Computed values

r²SCAN with HSE06 band edges run on distrontium zinc disilicate (Sr2ZnSi2O7) (P-42_1m, No. 113), point defect Al_Si (remark: further charges may be stable) finished: emission linewidth at 300 K for electron capture by the 0 charge state = 0.72 eV
r²SCAN with HSE06 band edges run on LiNbO3-type ZnTiO3 (R3c), Ti on Zn's site (remark: further charges may be stable) finished: PL FWHM (300 K, hole capture, initial charge +1) = 0.52 eV
r²SCAN+rVV10 with HSE06 band edges run on Cd2HgMgS4 (I-42m, No. 121), point defect Ni_Mg finished: emission linewidth at 300 K for electron capture by the +1 charge state = 0.32 eV
DFT-HSE06 run on CuAu-type In0.5Ga0.5P, point defect Cr_Ga finished: emission linewidth at 300 K for electron capture by the 0 charge state = 0.26 eV